DFT results

N3YZr2 (No. 139)
functional: r²SCAN
plasma frequency ω_p: 6.3 eV
root-mean-square Fermi velocity: 0.88 ×10⁶ m/s
logarithmic average phonon frequency ω_log: 29 meV
λ-weighted rms phonon frequency √⟨ω²⟩: 37 meV
λ⟨ω²⟩: 960 meV²
phonon energy ħω where cumulative λ(ω) reaches λ/2: 25 meV

InPt2SbZr2 (No. 122), at 300 K
functional: r²SCAN
50% thermal conductivity accumulation frequency: 58 cm⁻¹
90% thermal conductivity accumulation frequency: 138 cm⁻¹

D019 Ir3W
functional: PBEsol+SOC
transition temperature T_c calculated with μ* set to 0.10: 0.48 K
transition temperature T_c calculated with μ* set to 0.16: 0.00 K

Ag6S8TaV (No. 115)
functional: r²SCAN+rVV10 and r²SCAN
maximum squared thickness-shear coupling factor: 0.7 %
maximum effective transverse piezoelectric coefficient e_31,f: 0.08 C/m2
highest piezoelectric harvester figure of merit: 0.12 GPa